We ran v2-sregTM on C12H12O4 (C2/m) (pressure: 4.5 GPa) (remark: doubtful) and found that its electron effective mass is 5.22 m_e.

We ran r²SCAN+D3(BJ)-ATM on C16H6S6 (C2/c) (pressure: 3 GPa) and found that its electron effective mass is 2.14 m_e.

When MgAg2SnS4 (P-42m) is calculated with LDA, the electron effective mass is 0.14 m_e.

When Ca4ZnTe4S (Immm) is calculated with r2SCAN, the electron effective mass is 1.16 m_e.